Computed values

compound; symmetry; theory; result
Sc3GaC (scandium gallium carbide); Pm-3m, no. 221; r2SCAN meta-GGA; "plasma frequency 0.68 eV; rms Fermi velocity 2.28 ×10⁵ m/s; resistivity times mean free path 252 ×10⁻¹⁶ Ω m²"
Pd2CuP (palladium copper phosphide); Pnma, no. 62; r2SCAN meta-GGA; "width of hyperbolic range 0.00 eV; mean interband ε2 from 800 to 2500 nm 35"